Computed values

* Na₃Ca₂TaO₆ [Fddd, orthorhombic]: r2SCAN+rVV10 formation enthalpy -2.81 eV/atom
* Hf3Rh2Al3 [P-62m], neutral Rh-on-Hf antisite, 24-atom cell, from the pure elements: r2SCAN ΔE_f 0.79 eV
* CdSbO₂Cl [P2₁/m, monoclinic], (010)-oriented surface, 8.0 Å thick layer: HISS+SOC theoretical electronic band gap 3.95 eV
* ScIn₂Se₄ [R3̄m, rhombohedral], sheet, layer number N = 1: BEEF-vdW cleaving energy 0.18 J/m²
* CuHg₂GaTe₄ [I4̄, tetragonal]: HSE06 theoretical width of the largest electronic gap close to E_F 0.622 eV, theoretical gap between the highest occupied and lowest unoccupied levels 0.622 eV
* Co₂AlSi [P4/mmm, tetragonal]: r2SCAN Debye temperature derived from elastic moduli 630.1 K
* Sr₂Ta₅O₉ [P4/mmm, tetragonal], neutral Arᵢ, 32-atom cell, chemical potentials of the pure elements: PBEsol ΔE_f 6.13 eV
* Ca₂Al₃GaB₄O₁₄ [R3, rhombohedral]: BEEF-vdW (remark: doubtful: it includes the strain energy of another functional's geometry) formation enthalpy -2.79 eV/atom
* HfSeH₂ [R3m, rhombohedral], As_Se, 1 out of 16: N12 (remark: doubtful) substitutional energy 1.34 eV
* Rb₂NbBr₂I₄ [C2/m, monoclinic], Cl_I (3-fold site), 1 out of 16: PBEsol substitutional energy -0.74 eV
* Mn5Si3-type Y₅Si₃, Pd_Y (15-fold site), 1 out of 20: PBEsol+DMFT maximum long-time d-shell magnetic moment in the paramagnetic phase 0.027 μ_B, largest instantaneous d-shell magnetic moment 0.731 μ_B
* SrMg₄O₅ [C2/m, monoclinic]: HSE06 theoretical electronic band gap 5.02 eV
* Ta₂WMo₆ [C2/m, monoclinic], (110)-oriented surface, 8.4 Å thick layer: PET-OMAD-S (machine-learned potential) surface energy per unit area 3.31 J/m²
* uranium dibismuthide (UBi₂) [P4/nmm, tetragonal], (001)-oriented surface, 8.8 Å thick layer: PBEsol (remark: not the ground state) D(E) averaged from about 0.2 eV below to about 0.2 eV above E_F 2.733 states/eV per atom, spin polarisation of the electronic states near the Fermi level 75.04 %, largest single-site spin moment (m_max) 2.103 μ_B
* Mg₂CdHgSe₄ [P3m1, trigonal], Li_Cd, 1 out of 4: PBEsol substitutional energy -0.04 eV
* Cs₂NiCl₅ [I4mm, tetragonal], neutral Vac_Cs, 32-atom cell, chemical potentials of the pure elements: r2SCAN ΔE_f 5.68 eV
* V₃W₃N₄ [P4mm, tetragonal], (110)-oriented surface, 6.1 Å thick layer: rev-vdW-DF2 D(E) averaged from about 0.2 eV below to about 0.2 eV above E_F 0.659 states/eV per atom
* PdNi₂Sn₄ [C2/m, monoclinic]: HSE12s D(E) averaged from about 0.2 eV below to about 0.2 eV above E_F 0.284 states/eV per atom
* PtTe [R3̄m, rhombohedral], Ru_Pt, 1 out of 14: r2SCAN D(E) averaged from about 0.4 eV below to about 0.4 eV above E_F 0.479 states/eV per atom
* Nb₃CN₂ [Immm, orthorhombic], (001)-oriented surface, 14.1 Å thick layer: PBEsol surface energy per unit area 2.17 J/m²
* Ti₃SiO [Cmcm, orthorhombic], (110)-oriented surface, 9.0 Å thick layer: PBEsol surface energy per unit area 2.31 J/m²
* V₁₂CoPd₃ [Fm3̄, cubic]: MACE-MPA-0 (machine-learned potential) atomic volume 13.4 Å3/atom
* La2CuAuIn6 [Amm2]: vdW-DF-cx formation enthalpy -0.40 eV/atom
* Zr₃Co₂PdAl₃ [P6̄2m, hexagonal]: r2SCAN D(E) averaged from about 0.2 eV below to about 0.2 eV above E_F 0.508 states/eV per atom
* La₂PdIn₂ [C2/m, monoclinic]: r2SCAN+SOC D(E) averaged from about 0.2 eV below to about 0.2 eV above E_F 0.707 states/eV per atom
* Pd7In, (100) film, about 8 Å thick, with Cd for the outermost In: HISS electron work function 5.01 eV
* Fe2CoGe [F-43m]: r2SCAN atomic volume 11.5 Å3/atom
* β-YPS [C2/m, monoclinic], Na_Y, 1 out of 6: r2SCAN a 6.829 Å, unit-cell parameter b 9.142 Å, c-axis lattice parameter 4.789 Å, average of the 6 shortest interatomic distances from the doping site 2.453 Å, ΔV_atom/V_atom 1.982 %
* HfSnTe₄ [Cmc2₁, orthorhombic], neutral Xeᵢ, 36-atom cell, chemical potentials of the pure elements: optB88-vdW (remark: doubtful: it includes the strain energy of another functional's geometry) ΔE_f 3.04 eV
* zinc aluminate spinel, Nb_Zn, 1 out of 8: LDA (remark: doubtful: it includes the strain energy of another functional's geometry) substitutional energy 4.35 eV
* Pd₃Bi₂S₂ [I2₁3, cubic]: BEEF-vdW D(E) averaged from about 0.4 eV below to about 0.4 eV above E_F 0.280 states/eV per atom
* TaNbMo₂ [Cmm2, orthorhombic], (010)-oriented surface, 6.9 Å thick layer: HSE06 D(E) averaged from about 0.2 eV below to about 0.2 eV above E_F 0.860 states/eV per atom